At the DFT (PBEsol) level, Si segregated at the fcc Rh Σ5 (210)[001] symmetric tilt GB (1.24 solute atoms per nm²) (remark: the same calculation in r2SCAN missed its lab check) shows a minimum segregation energy over all sites, relative to the most stable bulk Rh site (negative if bound) of -0.95 eV.